At the r2SCAN meta-GGA level, LaTiPt2Al (#119) shows an unscreened Drude plasma frequency ħω_p of 3.02 eV, a lowest unscreened intraband plasma energy over electric-field directions of 1.69 eV, a lowest plasmon energy of 13.58 eV, an αs (opaque sample) of 43 %, a daylight transmission at 10 nm thickness of 24 % and an energy width ΔE of the hyperbolic window of 0.00 eV.